{"formula": "VCl4 + HCOOH → V(HCOO)Cl3 + HCl (gas-phase protonolysis)", "xc": "ωB97X-D3(BJ)", "reacting V-Cl bond length in reactant 1 [Å]": 2.12, "Mayer bond order of the reacting V-Cl bond in the first reactant": 1.20, "Hirshfeld charge of V in the first reactant [e]": 0.34, "separation between the H and O atoms of the second reactant's reacting bond [Å]": 0.97, "second-reactant Mayer bond order for the H–O bond that undergoes reaction": 0.95}